Computed values

According to r2SCAN meta-GGA, hexagonal intermetallic Ba5Tl3 (space group P63/mcm) has a volume per atom of 46 Å³ per atom.
At the r²SCAN+U+rVV10 level, BeMoOF4 (space group P4/n) shows a volume per atom of 11 Å³ per atom.
According to HSE06 hybrid DFT, rhombohedral Sc2PtB3C3Bi (space group R3) has a calculated VBM–CBM gap of 0.3 eV.
According to r²SCAN+rVV10, the (210) orthorhombic ordered MgTe0.5S0.5 surface (space group Pna21) has an ionization potential of 6.2 eV.
At the DD-RSH-CAM level, monoclinic AlVO4 (aluminum vanadium oxide) (space group C2/m) shows a calculated VBM–CBM gap of 5.1 eV.
At the r2SCAN meta-GGA level, orthorhombic Ag2GeTeSe2 (space group Cmc21) shows a D_calc of 5.75 g cm⁻³, a formation energy with respect to competing phases of 26 meV atom⁻¹ and an E_coh of 3.01 eV/atom.
According to r2SCAN meta-GGA, CaNbO3 (space group Pnma) has a D_calc of 4.92 g cm⁻³, a formation energy with respect to competing phases of 62 meV atom⁻¹, an E_coh of 6.47 eV/atom and an electronic DOS g(E_F) of 0.33 per eV per atom.
At the phonons alone in r²SCAN, at 300 K level, tetragonal intermetallic NiCu2Zn (space group P4/mmm) (spin-orbit: if heavy) shows a phonon-limited electrical resistivity at room temperature of 4.02 μΩ·cm and an electron MFP at room temperature (r²SCAN, incl. SOC correction if any) of 29.3 nm.
At the r²SCAN, with independent particles level, trigonal CaLaAl4Si4 (calcium lanthanum aluminum silicide) (space group P-3m1) shows an imaginary refractive index k of the film at 365 nm of 2.80 and a 365 nm refractive index (RI) of the film of 3.62.
According to r²SCAN+rVV10, Rb2CdGeS4 (space group Pca21) has a bulk modulus K of 28 GPa.
According to strained cells' levels (r²SCAN, without spin-orbit coupling), rhombohedral MgSb2Te4 (space group R-3m) (temperature: 300, bands: hse06, carriers: electrons, doping: 19) has a deformation potential constant E_1 for electrons of 2.2 eV.
At the HSE06 hybrid DFT level, cubic Cs2CaCdF6 (cesium calcium cadmium fluoride) (space group Fm-3m) shows a calculated VBM–CBM gap of 7.5 eV.
According to r2SCAN meta-GGA, the (210) surface of LiNb6Ir (space group Pm-3) has a surface formation energy of 2.4 J/m².
According to r2SCAN meta-GGA, Fe3Co2Al (space group P-3m1) has a max. atomic moment of 2.88 μB, a magnetic polarization J of 1.80 T, an absolute DOS spin polarization at E_F of 17 % and a FM stabilisation energy against the most favourable competing order of 108 meV per magnetic atom.
At the r²SCAN+rVV10 level, K2HgCl4 (space group Cmmm) shows a formation enthalpy of -1.7 eV/atom.
According to a calculation of the electrons' pair interaction (RPA screening on LDA's bands), Zr2H3S2 (space group R3m) has a Fermi-surface-averaged screened Coulomb interaction μ of 0.54.
At the DFT (PBEsol) level, tetragonal HgTaO3 (mercury tantalum oxide) (space group P41212) shows a G of 60 GPa and a modulus of elasticity of 153 GPa.
At the HSE06+D3 level, K2TeSe (space group P31m) shows a formation enthalpy of -1.0 eV/atom.
At the r²SCAN+U level, Y3Al3Cr2O12 (space group Ia-3d) (remark: the magnetic order is undecided) shows a net magnetization of 0.3 μB per atom.
According to r²SCANh, monoclinic K2AgAuS2 (potassium silver gold sulfide) (space group C2/m) has a static relative permittivity of 6.
According to r²SCAN+rVV10, the (111) surface of cubic SnO (tin oxide) (space group P213) (remark: may be polar) has a surface formation energy of 0.6 J/m².
At the r²SCAN+U level, rhombohedral CsTlTi4V6O24 (space group R-3) shows a G of 41 GPa and a modulus of elasticity of 96 GPa.
At the r²SCAN+rVV10 level, the (112) surface of RbAuH3 (space group I4/mmm) shows a surface formation energy of 0.3 J/m².
At the r²SCAN+rVV10 level, the (010) surface of triclinic NbRe5Te8 (niobium rhenium telluride) (space group P1) shows a surface formation energy of 0.4 J/m².
According to HSE06 hybrid DFT, SiS2 (space group I4122) has a calculated VBM–CBM gap of 3.6 eV.
According to r2SCAN meta-GGA, cubic intermetallic ErHf3Ru4 (space group Im-3m) has a G of 97 GPa and a modulus of elasticity of 249 GPa.
At the r2SCAN meta-GGA level, tetragonal CsBa2GeO4F (space group I4/mcm) shows a r2SCAN-calculated ε_inf of 3.26.
According to HSE06 hybrid DFT, orthorhombic CsCuS2 (cesium copper sulfide) (space group Cmcm) has a calculated VBM–CBM gap of 1.6 eV.
At the r²SCAN with independent particles and HSE06's gap level, hexagonal InGaSeS (space group P63mc) shows a spread of the absorption onset energy E_onset between polarisations of 1.36 eV, an ion-clamped dielectric constant within the independent-particle approximation (IPA) of 7.01, a maximum theoretical power conversion efficiency (PCE) of a solar absorber layer 500 nm thick of 21.9 % and an absorption coefficient at 589 nm of 1.54 per μm.
At the r2SCAN meta-GGA level, monoclinic TiV2C3 (titanium vanadium carbide) (space group C2/m) shows a net magnetization of 0.0 μB per atom.
At the Boltzmann equation in the hybrid HSE06 level, SnGe2Si (space group I-42d) shows a relative coherence contribution to the lattice thermal conductivity at room temperature (BTE, HSE06) of 1.00 %, a κ_L anisotropy (max/min) at room temperature from the HSE06 phonon BTE of 1.16, a HSE06 Boltzmann-transport lattice thermal conductivity κ_l along the poorest-conducting direction at room temperature of 27.20 W/mK, an average fractional linewidth Γ/ω at room temperature from the HSE06 phonon BTE of 0.20 % and an average lattice thermal conductivity at room temperature (HSE06) of 30.0 W/mK.
At the r2SCAN meta-GGA level, monoclinic Li2Ba4SrGa2P4H2S2 (space group Pm) shows a calculated direct gap E_g^dir of 1.01 eV.